Computed values

Q: What does r2SCAN give for Ni<sub>7</sub>P<sub>3</sub> in R-3, #148?
A: The interband imaginary permittivity ε″ at 0.5 eV is 76, the interband imaginary permittivity ε″ at 0.75 eV is 52, the interband imaginary permittivity ε″ at 1 eV is 35, the interband imaginary permittivity ε″ at 1.25 eV is 29, the interband imaginary permittivity ε″ at 1.5 eV is 26 and the interband imaginary permittivity ε″ at 2 eV is 15.

Task: estimate the r2SCAN result for Rh<sub>2</sub>La<sub>3</sub>Ge<sub>4</sub> in C2/m, #12.
Answer: interband imaginary permittivity ε″ at 0.5 eV 50, interband imaginary permittivity ε″ at 0.75 eV 33, interband imaginary permittivity ε″ at 1 eV 26, interband imaginary permittivity ε″ at 1.25 eV 25, interband imaginary permittivity ε″ at 1.5 eV 19 and interband imaginary permittivity ε″ at 2 eV 13